Q: What does DFT-PBEsol give for Sr2MgPbTe4 in P2/m, #10?
A: The calculated band gap is 1.7 eV.